Simulation summary

compound; system; functional; remark; result
H-terminated Si(110) except at the reaction site; reaction NH3(g) → NH2* + H* (dissociative adsorption) at two bonded surface atoms (bare Si and bare Si), 1.25 nm² surface cell; transition-state theory on HSE06-D3(BJ)//r2SCAN+rVV10 with a ωB97M-V cluster correction; r2SCAN+rVV10 missed its lab check on barriers; lg(k/s⁻¹), adsorbed state → TS, at 1000 °C 8.6
low-cristobalite SiO2(101) with 4.9 single silanol groups per square nanometre; reaction O-H* + B2H6 → O-B2H5* + H2 (first ligand exchange), 1.63 nm² surface cell; transition-state theory on rev-vdW-DF2//r2SCAN+rVV10; "r2SCAN+rVV10 missed its lab check on barriers; a lower path may exist; other bonds change too"; "lg(k/s⁻¹), adsorbed state → TS, at 300 °C 4.0; lg(k/s⁻¹), adsorbed state → TS, at 400 °C 5.2"
Si(001)-(2×1) with spectator H adatoms and a single Ge atom in the closest equivalent top-layer site without a direct bond to the reaction site; reaction Cl* + H* → HCl(g) (recombinative desorption) at neighbouring atoms of two dimers in one row (Si-Cl and Si-H), 2.36 nm² surface cell; transition-state theory on HSE06-D3(BJ)//r2SCAN+rVV10 with a ωB97M-V cluster correction; "r2SCAN+rVV10 missed its lab check on barriers; a lower path may exist; the saddle may be that of another motion"; "log10 of the rate constant in s⁻¹ at 400 °C -9.5; log10 of the rate constant in s⁻¹ at 600 °C -3.9; log10 of the rate constant in s⁻¹ at 800 °C -0.4; log10 of the rate constant in s⁻¹ at 1000 °C 2.0"